Computed values

Q: What does r2SCAN give for FeHfSi [Pnma] (non-spin-polarized)?
A: The formation energy from the elements is -0.64 eV per atom.

Q: What does r2SCAN+U give for La5Mo2O12 [C2]?
A: The magnetization M is 0.00 μB/atom.

Task: estimate the r2SCAN result for AlTi5GeSi8 [P-1].
Answer: mean atomic volume 14.4 Å³/atom

Q: What does r2SCAN give for NiMn11P23N [P1]?
A: The formation energy from the elements is -0.35 eV per atom.

Q: What does r2SCAN give for Au2Re2TaTi2 [I4/mmm]?
A: The crystallographic density D_x is 15.41 g/cm³, the E_coh is 6.12 eV per atom and the density of states at the Fermi level is 0.26 per eV per atom.

Task: estimate the r2SCAN result for Mn31ScSi8B12 [Pm] (remark: the magnetic order is undecided).
Answer: magnetization M 1.63 μB/atom

Task: estimate the r2SCAN+rVV10 result for the (101) WVNaRb4O4F8 surface [Pmm2] (remark: perhaps lowered by a distortion).
Answer: γ_surf 0.42 J/m2

Q: What does vdW-DF-cx give for Rh2Rb3I9 [P6_3/m]?
A: The formation energy from the elements is -0.79 eV per atom.

Task: estimate the r2SCAN result for α-ThSi2-type lanthanum disilicide.
Answer: mean atomic volume 21.9 Å³/atom

Q: What does LDA give for the (100) ZnIrZr surface [Cmcm]?
A: The E_vac − E_F is 4.41 eV.

Task: estimate the RPBE result for the (103) Pd2SrSi2 surface [I4/mmm].
Answer: ΔE_H (RPBE) -0.12 eV, adsorption energy of CO calculated with the RPBE functional -0.52 eV and RPBE-calculated ΔE_ads(H) − ΔE_ads(CO) 0.39 eV

Task: estimate the HSE06 result for HgAg2SiSeS3 [Cm].
Answer: mean atomic volume 23.4 Å³/atom

Task: estimate the r2SCAN result for AlGaNb [Imm2].
Answer: magnetization M 0.00 μB/atom

Task: estimate the r2SCAN result for Gd2Na2Cs4H3F9 [Pm-3m] (remark: the magnetic order is undecided).
Answer: site magnetic moment (max.) 6.83 Bohr magnetons, magnetic polarization J 0.43 T and min(E_non-FM) − E_FM 0.0 meV per magnetic atom

Q: What does HSE06 give for V2Cr2Tl3RbCl12 [Pm]?
A: The calculated band gap with SOC is 3.11 eV.

Q: What does r2SCAN give for ThSc8La7O24 [P-1]?
A: The magnetization M is 0.00 μB/atom.

Task: estimate the r2SCAN result for GaPt3Sb [P4/nmm].
Answer: mean atomic volume 17.7 Å³/atom

Q: What does r2SCAN give for TcZr3Y11NaO24 [P1]?
A: The mean atomic volume is 14.4 Å³/atom.

Task: estimate the r2SCAN result for InPt2CaBa4 [I4/mcm].
Answer: crystallographic density D_x 6.16 g/cm³, energy relative to competing phases 38 meV/atom, E_coh 3.67 eV per atom and density of states at the Fermi level 0.59 per eV per atom

Q: What does PBEsol give for ReTa3 [Fm-3m]?
A: The weighted surface energy γ̄ (Wulff shape) is 3.07 J/m2, the equilibrium morphology flatness is 1, the elongation of the Wulff shape is 1, the Wadell sphericity of the Wulff polyhedron is 0.95 and the ΔE_f (5 nm particle) is 0.183 eV per atom.

Q: What does r2SCAN give for the (001) surface of TiTaBi [P4/nmm] (remark: on (001), next to Bi and Ti)?
A: The dissociative adsorption barrier of gas-phase H2 (r2SCAN) is 1.82 eV and the E_TS(H2 dissociation, r²SCAN) is 1.82 eV.

Task: estimate the r2SCAN result for BeY2O4 [Pnma].
Answer: crystallographic density D_x 4.58 g/cm³, energy relative to competing phases 29 meV/atom and E_coh 6.93 eV per atom

Task: estimate the r2SCAN result for HfGd2O5 [Pnma] (remark: the magnetic order is undecided).
Answer: magnetization M 0.00 μB/atom

Q: What does LAK give for tetragonal thallium indium diselenide?
A: The magnetization M is 0.00 μB/atom.